formula & symmetry & case & method & remark & formation energy [eV per atom] & experimental value \\
\hline
Na2SrSiS4 & I-42m & - & PBEsol & - & -1.31 & - \\
Ti$_2$TaAlC$_2$ & P6$_3$/mmc & - & LDA & doubtful: it includes the strain energy of another functional's geometry & -0.82 & - \\
LaYSc$_2$O$_6$ & P4/mmm & - & MACE-MPA-0 (machine-learned potential) & - & -3.35 & - \\
TiGa3O6 & R3 & - & vdW-DF-cx & - & -2.20 & - \\
Sn$_2$ZnO$_3$ & C2/m & - & r²SCAN & - & -1.37 & - \\
Cd2ZnSeTe2 & P3m1 & - & PET-OMAD-S (machine-learned potential) & - & -0.43 & - \\
ReMoTe4 & - & sheet & rev-vdW-DF2 & - & 0.07 & - \\
Pb$_8$S$_6$SeTe & R$\bar{3}$m & - & SCAN & - & -0.59 & - \\
K2NiO2 & I4/mmm & - & PBEsol & - & -1.17 & - \\
rock-salt GaP & - & - & r²SCAN & doubtful: it includes the strain energy of another functional's geometry & -0.04 & GaP (zincblende, F-43m): formation enthalpy -102.5 kJ/mol (300 K) \\
WHf$_2$ZrS$_5$Se$_3$ & Pm & - & r2SCAN+D3(BJ) & - & -1.29 & - \\
W$_7$Re & C2/m & - & LDA & doubtful: it includes the strain energy of another functional's geometry & 0.03 & - \\
beta-SiC & - & - & PBE & - & -0.27 & formation enthalpy -65 kJ/mol, or -0.337 eV/atom (cubic) \\
SrAuMnAs$_2$ & I$\bar{4}$m2 & - & PBEsol & - & -0.50 & - \\
In$_5$Sn$_7$ & I4mm & - & PBE & - & 0.10 & - \\
Pb$_3$C$_2$Ge & Imm2 & - & PBEsol & - & 1.15 & - \\
Re2SeMoO12 & P4mm & - & r²SCAN & doubtful: it includes the strain energy of another functional's geometry & -1.39 & - \\
SrCaHfIrO$_6$ & I$\bar{4}$ & - & PBE & doubtful: it includes the strain energy of another functional's geometry & -2.56 & - \\
HfSnS$_4$ & P$\bar{4}$m2 & - & PBEsol & - & -0.81 & - \\
GaAlO3 & R3m & - & r²SCAN & - & -2.09 & - \\
ZrHf$_4$N$_5$ & R$\bar{3}$m & - & MACE-MPA-0 (machine-learned potential) & - & -1.81 & - \\
SnSe2 & I-42d & - & revPBE & doubtful: it includes the strain energy of another functional's geometry & -0.24 & SnSe2 (P-3m1): formation enthalpy -124.7 kJ/mol, or -0.4308 eV/atom (298 K) \\
La$_2$LuAl$_3$O$_9$ & Cmmm & - & MACE-MPA-0 (machine-learned potential) & - & -3.40 & - \\
Ti$_2$CrS$_2$Se$_4$ & P3m1 & - & rev-vdW-DF2 & - & -1.01 & - \\
Pb2NbSnO6 & P4/mmm & - & PBEsol & doubtful: it includes the strain energy of another functional's geometry & -1.84 & - \\
Al$_2$AsPO$_8$ & P222 & - & LDA & doubtful: it includes the strain energy of another functional's geometry & -2.08 & - \\
LaFeIn$_4$ & Pmma & - & PBE & - & -0.20 & - \\
AlB2N3 & R32 & - & r²SCAN & doubtful: it includes the strain energy of another functional's geometry & -0.89 & - \\
N$_2$OI & R$\bar{3}$m & - & LDA & - & 1.36 & - \\
WAl$_5$ & P6$_3$22 & - & PBEsol & - & -0.16 & - \\
Si$_3$As$_4$ & P6$_3$/m & - & PBE & - & 0.20 & - \\
Y2Ga3Al2N7 & R3m & - & PBE & doubtful: it includes the strain energy of another functional's geometry & -0.69 & - \\